Calculated properties

monoclinic TlPb₂NpBr₈ (P2/m), 237Np Mössbauer spectrum by DFT-r2SCAN -> isomer shift against NpAl2 (Np) 30 mm/s
monoclinic Tl₂AcNpSe₄ (P2/m), 237Np Mössbauer spectrum by r2SCAN+rVV10 -> isomer shift against NpAl2 (Np) 25 mm/s
K3Pb2NpS6 (C2/m), 237Np Mössbauer spectrum by r2SCAN+rVV10 -> isomer shift against NpAl2 (Np) -19 mm/s
monoclinic AuSc₂NpO₈ (C2/m), 237Np Mössbauer spectrum by DFT-r2SCAN -> isomer shift against NpAl2 (Np) -81 mm/s
monoclinic Tl₃NpSb₂Se₆ (C2/m), 237Np Mössbauer spectrum by r2SCAN+rVV10 -> isomer shift against NpAl2 (Np) 21 mm/s
trigonal AcNpHfO₆ (P3̄1c), 237Np Mössbauer spectrum by DFT-r2SCAN -> isomer shift against NpAl2 (Np) -37 mm/s
monoclinic NaNpCl₆ (C2/m), 237Np Mössbauer spectrum by r2SCAN+rVV10 -> isomer shift against NpAl2 (Np) -26 mm/s
RbNp2F8 (C2/m), 237Np Mössbauer spectrum by DFT-r2SCAN -> isomer shift against NpAl2 (Np) 15 mm/s
rhombohedral Rb₄Np₃PuS₈ (R3̄m), 237Np Mössbauer spectrum by r2SCAN+rVV10 -> isomer shift against NpAl2 (Np) 23 mm/s
trigonal CsNaNpF₆ (P3̄1c), 237Np Mössbauer spectrum by DFT-r2SCAN -> isomer shift against NpAl2 (Np) -7 mm/s
orthorhombic LiNpHfS₄ (Imma), 237Np Mössbauer spectrum by DFT-r2SCAN -> isomer shift against NpAl2 (Np) 19 mm/s
rhombohedral Tl₈NpSe₆ (R3̄), 237Np Mössbauer spectrum by r2SCAN+rVV10 -> isomer shift against NpAl2 (Np) 0.00 mm/s
orthorhombic Cs₂HgNpCl₆ (Pmmn), 237Np Mössbauer spectrum by r2SCAN+rVV10 -> isomer shift against NpAl2 (Np) -6 mm/s
monoclinic Rb₂Pm₂NpS₆ (C2/m), 237Np Mössbauer spectrum by r2SCAN+rVV10 -> isomer shift against NpAl2 (Np) -4 mm/s
tetragonal NpPt₅Si (P4/mmm), 237Np Mössbauer spectrum by DFT-r2SCAN -> isomer shift against NpAl2 (Np) -20 mm/s
orthorhombic LiLaNp₂O₈ (Cmmm), 237Np Mössbauer spectrum by DFT-r2SCAN -> isomer shift against NpAl2 (Np) -55 mm/s
rhombohedral RbZn₂NpCl₈ (R3̄), 237Np Mössbauer spectrum by DFT-r2SCAN -> isomer shift against NpAl2 (Np) 31 mm/s
K5NpF9 (Cmc21), 237Np Mössbauer spectrum by DFT-r2SCAN -> isomer shift against NpAl2 (Np) -6 mm/s
monoclinic TlNpSnSe₃ (P2₁/m), 237Np Mössbauer spectrum by r2SCAN+rVV10 -> isomer shift against NpAl2 (Np) 22 mm/s
Rb2Li2NpTe4 (C2/m), 237Np Mössbauer spectrum by r2SCAN+rVV10 -> isomer shift against NpAl2 (Np) 5 mm/s
rhombohedral Rb₃UNp₃S₈ (R3̄m), 237Np Mössbauer spectrum by r2SCAN+rVV10 -> isomer shift against NpAl2 (Np) 21 mm/s
monoclinic Sr₃CaNp₂N₆ (C2/m), 237Np Mössbauer spectrum by DFT-r2SCAN -> isomer shift against NpAl2 (Np) -27 mm/s
monoclinic CsMnNpS₃ (P2₁/m), 237Np Mössbauer spectrum by r2SCAN+rVV10 -> isomer shift against NpAl2 (Np) 19 mm/s
RhNpO4 (I41md), 237Np Mössbauer spectrum by DFT-r2SCAN -> isomer shift against NpAl2 (Np) -35 mm/s